Calculated properties

Crystal & Case & Theory & Remark & Result \\
\hline
pristine (100) surface of TiN & H2O adsorbed on a full inhibitor layer of butanal (bound by butanal → C4H7O* + ½ H2; 5.6 per nm²), 1.78 nm² cell, gas at 10 Pa & transition-state theory on optB88-vdW//r2SCAN+rVV10 & r2SCAN+rVV10 missed its lab check on layers' densities and losses; includes a rearrangement of the surface & log10 of the fractional coverage of physisorbed or chemisorbed intact molecules in equilibrium with the gas at 250 °C, not counting reactions -2.6 \\
bare W(110) & tetrakis(dimethylamido)zirconium adsorbed on a full inhibitor layer of butanethiol (bound by BuSH → C4H9S* + ½ H2; 6.1 per nm²), less one molecule per cell,, 1.48 nm² cell, gas at 10 Pa & transition-state theory on r2SCAN+rVV10 & not checked against measurements; the reference layer relaxed to a lower form; with estimated vibrations & log10 of the fractional coverage of physisorbed or chemisorbed intact molecules in equilibrium with the gas at 250 °C, not counting reactions -9.2 \\
amorphous HfO$_{2}$ with 6.7 OH per 100 Å² of surface & trichloro(propyl)silane adsorbed, 1.19 nm² cell, gas at 10 Pa & transition-state theory on ωB97M-V//r2SCAN+rVV10 & not checked against measurements; includes a rearrangement of the surface; one patch of a glass that a learned potential made & log10 of the fractional coverage of physisorbed or chemisorbed intact molecules in equilibrium with the gas at 250 °C, not counting reactions -5.9 \\
methylated a-SiO$_{2}$ representing SiOCH, with surface densities of 2.8 nm⁻² for Si-CH$_{3}$ and 1.4 nm⁻² for OH & N2H4 adsorbed on a full inhibitor layer of acetic acid (bound by AcOH + OH* → C2H3O2* + H2O; 0.7 per nm²), 1.45 nm² cell, gas at 10 Pa & transition-state theory on optB88-vdW//r2SCAN+rVV10 & r2SCAN+rVV10 missed its lab check on layers' densities and losses; one patch of a glass that a learned potential made; the slab may have a lower form & log10 of the fractional coverage of physisorbed or chemisorbed intact molecules in equilibrium with the gas at 250 °C, not counting reactions -8.2 \\
0.25 ML O(hcp)/Ru(0001) in the (2×2) phase & MoCl5 adsorbed on a full inhibitor layer of (dimethylamino)trimethylsilane (bound by SiMe3(NMe2) → SiC3H9* + C2H6N*; 1.1 per nm²), less one molecule per cell,, 1.76 nm² cell, gas at 10 Pa & transition-state theory on rev-vdW-DF2//r2SCAN+rVV10 & not checked against measurements; with estimated vibrations & log10 of the fractional coverage of physisorbed or chemisorbed intact molecules in equilibrium with the gas at 400 °C, not counting reactions 0.0 \\